Simulation summary

PBEsol ΔSCF on r2SCAN+rVV10 geometries gives a C atom (in C4H10O3P; bonded to 2 H and 2 C; one of 2 alike) of reacted BuPO3H2 (split into C4H10O3P (on Zr) and H (on O)) on hydroxylated monoclinic ZrO2(-111), with 4.5 bridging OH per nm² (coverage 0.75 per nm²) (remark: not checked against measurements; other products may be lower) a core-level C 1s binding-energy shift (relative to C bonded to 2 H and 2 C in gaseous BuPO3H2, 1.52 and 1.52 Å from its heavy neighbours) of -0.82 eV. RPBE ΔSCF on r2SCAN+rVV10 geometries predicts that a C atom (in C2H6Al; bonded to 3 H and Al) of the adsorbed product of the step AlMe3 → AlMe2* + Me* on adsorbate-free Ru(0001) (adsorption density 0.99 nm⁻²) (remark: not checked against measurements; the product may have lower forms) has a C 1s XPS chemical shift vs. gas-phase Al(CH3)3 (its C bonded to 3 H and Al), corrected by adding the work function of the surface without the adsorbate of -1.10 eV. r2SCAN ΔSCF on r2SCAN+rVV10 geometries gives a C atom (bonded to 3 H and N; one of 4 alike) of intact adsorbed SiH2(NMe2)2 on amorphous Al2O3 with a surface OH density of 7.2 nm⁻² (adsorption density 0.90 nm⁻²) (remark: not checked against measurements; one small patch, and a learned potential made the glass; the surface is metastable, as it has a lower form) a core-level C 1s binding-energy shift (relative to C bonded to 3 H and N in gaseous SiH2(NMe2)2) of -0.15 eV, an initial-state part of the C 1s shift (relative to C bonded to 3 H and N in gaseous SiH2(NMe2)2) of 0.85 eV and a final-state (screening) part of the C 1s shift (relative to C bonded to 3 H and N in gaseous SiH2(NMe2)2) of -1.00 eV. PBEsol ΔSCF on r2SCAN+rVV10 geometries gives a C atom (in C2H3O2, which has no bond to the surface; bonded to 2 O and C) of reacted acetic acid (split into C2H3O2 (with no bond to the surface) and H (on N)) on (3NH2 + NH3)/AlN(0001) with one adsorbate on each top-layer Al (adsorption density 1.00 nm⁻²) (remark: not checked against measurements; the slab has an unscreened polarization field; other products may be lower) a C 1s XPS chemical shift referenced to the C atom bonded to C and 2 O in the free AcOH molecule of -3.59 eV. HSE06 ΔSCF on r2SCAN geometries predicts that hydrogen in an interstitial position in 4H-silicon carbide (4H polytype, charge -1, atom: C with 4 Si at 1.86 to 1.90 Å, 2.2 Å from the defect) (remark: such values missed their lab check) has a C 1s core-level shift relative to the same site in the perfect crystal of -0.61 eV and a C 1s XPS chemical shift vs. the mean of all carbon sites in the defect-free crystal of -0.59 eV. RPBE ΔSCF on r2SCAN+rVV10 geometries gives a C atom (in CH3In; bonded to 3 H and In) of reacted InMe3 (split into CH3In (on Mo) and 2 × CH3 (on Mo)) on adsorbate-free Mo(110) (adsorption density 0.89 nm⁻²) (remark: not checked against measurements; other products may be lower; a charge-transfer final state, so the main line may lie higher) a C 1s core-level shift (CLS) referenced to C with 3 H and one In as bonded neighbors in the free TMIn molecule, corrected by adding the work function of the adsorbate-free surface of -1.24 eV. r2SCAN ΔSCF on r2SCAN+rVV10 geometries gives a C atom (in C6H18N3Zr; bonded to 3 H and N; one of 6 alike) of the adsorbed product of the step O-H* + Zr(NMe2)4 → O-Zr(NMe2)3* + HNMe2 on hydroxylated m-HfO2(-111) slab with 2.3 singly coordinated and 2.3 bridge-bonded OH groups per nm² of surface (adsorption density 0.76 nm⁻²) (remark: not checked against measurements; the product may have lower forms) a C 1s binding energy shift with respect to C bound to 3 H and one N in gas-phase TDMAZr of -0.28 eV, a ΔE_initial(C 1s) relative to C bonded to 3 H and N in Zr(NMe₂)₄(g) of 0.53 eV and a final-state (screening) part of the C 1s shift (relative to C bonded to 3 H and N in gaseous Zr(NMe2)4) of -0.81 eV. PBEsol ΔSCF on r2SCAN+rVV10 geometries predicts that a C atom (in C12H33HfN4; bonded to 2 H, N and C; C-N 1.48 Å, C-C 1.51 Å) of reacted Hf(NEtMe)4 (turned into C12H33HfN4 (with H from the slab, on O)) on Si(100)-(2×1) with every dimer capped by one OH and one H, the OH groups aligned on one side of the row (adsorption density 0.42 nm⁻²) (remark: not checked against measurements; other products may be lower) has a C 1s CLS relative to C bonded to 2 H, one N and one C in an isolated Hf(NEtMe)4 molecule of -0.26 eV.